First-principles data

At the TASK level, a Ga vacancy near the Al₂O₃/In₀.₅Ga₀.₅As(110) interface (site 5.0 Å inside In₀.₅Ga₀.₅As from interface 1, where the upper (110) face of In₀.₅Ga₀.₅As meets Al₂O₃, with 4 As nearest neighbours) (remark: one site in one model; a metastable level in HSE06; the defect moves or rebonds away from this site; not converged with the cell's size; the same calculation in HSE06 missed its lab check) shows a thermodynamic charge transition level ε(+1/0) referenced to the In₀.₅Ga₀.₅As valence band maximum of 0.53 eV and a thermodynamic charge transition level ε(0/-1) referenced to the In₀.₅Ga₀.₅As valence band maximum of 0.34 eV.